r2SCAN gives the (104) surface plane of cobalt nickel aluminum silicide (Co₃NiAlSi₃) in P2₁ (non-spin-polarized) a specific surface energy of 2.15 J/m^2. r2SCAN gives the (111) surface plane of copper selenide (Cu₂Se₃) in Fdd2 a specific surface energy of 0.09 J/m^2. r2SCAN gives zirconium niobium oxide (ZrNbO₄) in C2/c a crystal density of 6.07 g/cm³, an E_hull (compound itself excluded from the hull) of 79 meV per atom and an E_coh of 7.10 eV/atom. r2SCAN predicts that NbWB2 in I41md has a total magnetic moment per atom of 0.00 μ_B/atom. r2SCAN predicts that C₄GeMn₈Pr₄Si₃ in P4mm (remark: 4f moments left out) has a total magnetic moment per atom of 0.00 μ_B/atom. r2SCAN+U predicts that delafossite CoCuO₂ has a shear modulus μ of 74.4 GPa and an E-modulus of 199 GPa. r2SCAN predicts that the (015) surface plane of tantalum niobium beryllium boride (TaNb₃Be₄B₄) in Pmm2 has a specific surface energy of 3.71 J/m^2. r2SCAN with spin-orbit coupling predicts that BiFTe in P3m1 has a valence-band-edge spin splitting calculated with r²SCAN of 180 meV, a conduction-band-edge spin splitting calculated with r²SCAN of 244 meV, a linear spin-splitting coefficient at the conduction band minimum (r2SCAN) of 2.90 eV Å, a relative weight of the Rashba component in the r2SCAN conduction-band-edge spin texture of 100 % and a uniaxial spin fraction at the CB edge (r2SCAN) of 50 %.